Computed values

At the B2GP-PLYP-D3(BJ)//ωB97X-D3(BJ) level, dissociative electron ionisation of an isolated SbO2(OH) molecule into SbO(OH)⁺, atomic oxygen and 2 outgoing electrons (remark: not checked against measurements) shows a thermochemical onset at 0 K of 12.07 eV.
According to r2SCAN+rVV10//rev-vdW-DF2, the reaction 7/3 AlH3(N(CH3)3)(g) + 1/4 [CuCl]4(g) → CuAl2(s) + 1/3 AlCl3(g) + 7/3 N(CH3)3(g) + 7/2 H2(g) (remark: this method missed its lab check, putting depositions too far uphill) has an electronic energy of reaction of -1.66 eV, a Gibbs reaction energy at 200 °C, all gases at 1 bar each of -3.78 eV, a Gibbs reaction energy at 300 °C, all gases at 1 bar each of -4.19 eV and a Gibbs reaction energy at 400 °C, all gases at 1 bar each of -4.60 eV.
At the PBE0-D3(BJ)//ωB97X-D3(BJ) level, the reaction SnH3Cl(g) + e⁻ → SnH2Cl(g) + H⁻(g) (remark: not checked against measurements) shows a thermochemical onset at 0 K of 2.44 eV.
According to r2SCAN+rVV10, the reaction Si2H6(g) → Si2H5* + H* (dissociative adsorption; Si2H5 goes to the Ge atom and H to the Si atom) at two neighbouring rebonded atoms at a step's foot (bare Si and bare Ge) on otherwise H-covered Si(001)-2×1 with rebonded SB steps (4.73 nm² cell) (remark: this method missed its lab check on barriers) has an activation energy with respect to the adsorbed reactant of 0.08 eV, a ΔETS with reactants at infinite separation as reference of -0.44 eV, an Ea,rev of 2.00 eV and an overall kinetic barrier (largest cumulative energy climb between any state and a later one) of 0.08 eV.
At the PBEsol (partly with r2SCAN force constants) + T-matrix and Boltzmann transport level, a Br(C) center in 4H-carborundum (4H phase, 1×10²⁰ cm⁻³ defects on C h sites, charge state +3, at 300 K, within the RTA, without free-carrier scattering) (remark: the same calculation in r2SCAN missed its lab check on dopants that give free carriers; the defect's scattering is probably a little low; from a small supercell, whose images affect the defect strongly) shows a frequency below which phonons contribute 50% of κL of 2.4 THz and a phonon mean-free-path threshold below which 50% of heat conduction occurs of 1500 nm.
According to r2SCAN on r2SCAN+rVV10 geometries, a Mo atom (in C10H24MoN3; bonded to 3 N, and to O of the surface) of the adsorbed product of the step O-H* + Mo(NtBu)2(NMe2)2 → O-Mo(NtBu)2(NMe2)* + HNMe2 on (101) surface of α-cristobalite SiO2 with a single-silanol density of 4.9 nm⁻² (at a coverage of 0.61/nm²) (remark: the product may have lower forms) has an atoms-in-molecules (AIM) charge on Mo in the ground state of 2.30 e, a net Bader charge of the core-ionized molybdenum atom, core-hole charge included of 1.97 e and a number of electrons gained by the adsorbate on core-hole formation from Bader analysis, which overestimates the charge transfer of 0.21.
According to LAK + Landauer transport, the Ta-terminated rock-salt TaN(111) / fcc Al(111) junction (listed from the bottom up, matched at 13:16 surface cells, strained by up to 0.4%, each crystal's close-packed rows turned from the last one's by 14°) (remark: the same calculation in r2SCAN missed its lab check on sharp joins of pure metals; an idealized interface; may not be converged) has an AR of 1.47 fΩ m², an avg. electron reflectance as seen from the bottom TaN side of 71.9 %, an average probability that an electron coming from the upper Al is reflected of 66.2 % and a ballistic Landauer conductance per unit area of 0.4695 ×10¹⁵ S/m².
At the r2SCAN+rVV10 level, h-BN-like Ga0.75Sc0.25N with 33.3% Al substitution on the cation sublattice, layers constrained to be planar (fully relaxed, single Ga20Al16Sc12N48 SQS) shows an a-axis lattice constant of 3.406 angstrom and a lattice parameter c of 4.418 angstrom.
At the r²SCAN level, Mg on Al's site in IrAl (Pm-3m) shows a relaxation volume V_rel calculated with a supercell of 216 lattice sites of 1.2 Å3, a shortest defect–Ir distance of 2.64 angstrom and a Bader charge of the Mg defect atom of 1.64 e.
At the r2SCAN+rVV10 level, rock salt GaN with Zn on 12.5% of the cation sites and Si on 12.5% of the cation sites (stress-free, one quasi-random Ga36Zn6Si6N48 cell) (remark: not checked against measurements) shows an a-axis lattice constant of 4.192 angstrom.
According to HSE06-D3(BJ)//r2SCAN+rVV10, the reaction Sn(NMe2)* + 3 F* → Sn vacancy + SnF3(NMe2)(g) at a top Sn atom (originally bonded to 6 F) on (001) surface of SnF4 (1.65 nm² surface cell) (remark: not checked against measurements) has an energy cost of releasing the etch product from the surface into the gas phase of 4.35 eV.
According to GGA-PBEsol, a Ga(Zr) center in monoclinic zirconium(IV) oxide (No. 14) (in the q = -1 charge state) has an interatomic distance r(Ga–O) to the 7th closest O atom of 2.69 angstrom and a bond-stretching force constant k between Ga and its 7th closest O atom of -1.6 eV/Å².